thorium tungsten nitride Th3WN6 (Cmc21) by r²SCAN → cell volume per atom 16.2 Å³/atom
Be2PN3 (Cmc21) by r2SCAN+rVV10 → cell volume per atom 7.8 Å³/atom
magnesium zinc telluride MgZn4Te5 (I-4) by r²SCAN → cell volume per atom 29.6 Å³/atom
calcium tantalum nitride Ca5TaN5 (Pbcm) by r²SCAN → cell volume per atom 16.2 Å³/atom